Calculated properties

| Formula | Symmetry | Functional | ΔEf [eV per atom] |
|---|---|---|---|
| ordered Ba₀.₅Ca₀.₅AuAs | P3̄m1 | AM05 | -0.93 |